DFT results

crystal, symmetry, system, theory, remark, result
MgCdTe2, R3m, "(11-20) facet, 4.6 Å thick film", PBE, -, electron affinity χ 3.31 eV
In3Ga2P2As3, R3m, -, PET-OMAD-S (machine-learned potential), -, elastic stiffness constant C44 26.35 GPa; polycrystalline Poisson's ratio ν (Hill average) 0.286; Vickers hardness (empirical model) 4.595 GPa; longitudinal acoustic velocity (polycrystalline average) 4.444 km/s; polycrystalline shear wave velocity 2.434 km/s; θ_D from elastic constants 276.6 K
CaCo2P2, I4/mmm, "(100) surface, 7.7 Å film", PBE, -, density of states within about 0.2 eV of the Fermi energy 0.538 states/eV per atom; largest on-site spin moment 0.000 μ_B
Sn4Si3GeO16, Imm2, "neutral Sn vacancy (site 3 of 4), 24-atom cell", HSE06+D3(BJ), -, theoretical largest energy gap near the Fermi level 1.405 eV; theoretical occupied-unoccupied gap 0.315 eV; total spin moment m_s of the cell 4 μ_B; largest on-site spin moment 0.664 μ_B
NbVO4, F222, -, LDA, doubtful: the cell and its end members may not have kept one structure, excess enthalpy over a mechanical mixture of I41/amd NbO2 and I41/amd VO2 -3.574 meV/atom
Sn2Ge3SeTe4, Cm, "(010) facet, 8.5 Å thick film", PBE, "doubtful: the k-mesh, or the interpolation on it, may be too coarse", electron affinity χ 3.97 eV
Be2Zn3O5, Imm2, -, PBEsol, doubtful, hole effective mass (harmonic mean over directions) 1.677 m_0
TiMo4, I4/m, "(110) facet, 5.0 Å thick film", PBE, -, WF 3.89 eV
In3Se2S, Cm, -, PBE+D3(BJ), -, electron band mass 0.09 m_0
SnSSe, Pm, "sheet, 2 layers thick", HSE06@PBE, -, theoretical minimum direct band gap 1.567 eV
TaNbV4N6, Amm2, -, PBEsol, -, theoretical bandgap 0.00 eV
TiNbRu2, P4/mmm, "neutral Ru vacancy, 32-atom cell", LDA, -, density of states within about 0.4 eV of the Fermi energy 0.705 states/eV per atom